First-principles data

[DFT-PBEsol] Zr2Ni2In (Cmmm), (110)-oriented surface, 7.5 Å thick film: calculated E_gap = 0.0 eV
[PET-MAD-S 1.6 (machine-learned potential)] TaPtSSe3 (P3m1), neutral Se antisite on the S site, 24-atom cell, μ_i = μ_i(pure element) (remark: doubtful: it includes the strain energy of another functional's geometry): ΔE_f = 0.4 eV
[HSE03] YbHg2 (P6/mmm), (10-11)-oriented surface, 10.6 Å thick film (remark: doubtful): electronic density of states near the Fermi level (within about 0.2 eV) = 0.629 states/eV per atom
[DFT-HSE06] InAl4PAs4 (Cm), (010)-oriented surface, 4.0 Å thick film: mean distance to the closest neighbouring atom = 2.378 Å, film thickness t from the outermost nuclear positions = 2.686 Å, minimum interatomic distance = 2.287 Å
[PET-OMat-S (machine-learned potential)] CeCoSi2 (Cmcm), Ga substituting for Si (3-fold site), substituted fraction x = 1/16: substitution energy = 0.5 eV
[DFT-r2SCAN] Li2TlCl3 (P-4m2): K_0 = 27 GPa
[HISS] BaSnZnSb2 (Cc), Se substituting for Sb (8-fold site), substituted fraction x = 1/12: electronic density of states near the Fermi level (within about 0.4 eV) = 0.131 states/eV per atom
[revTPSS] NiAs-type magnesium telluride, (11-20)-oriented surface, 12.5 Å thick film: calculated E_gap = 1.8 eV [expt.: bulk MgTe (zincblende, F-43m): band gap 3.4 eV (direct, low temperature)]
[DFT-PBEsol] TiPd2Sn (I4/mmm): calculated E_gap = 0.0 eV
[rev-vdW-DF2] HfAuIn (Cmcm), (001)-oriented surface, 5.1 Å thick film: calculated E_gap = 0.0 eV
[DFT-PBEsol] Al3P2As (P-4m2), neutral Al antisite on the As site, 48 atoms per supercell (remark: doubtful: the moment doesn't fit the electron count, so bands are partly filled on this k-mesh): calculated energy of the lowest unoccupied state relative to the highest occupied state = 0.000 eV
[DFT-r2SCAN] Y4Sb3S (Cmmm): a-axis length = 8.562 Å, cell length b = 12.11 Å, c-axis lattice parameter = 4.285 Å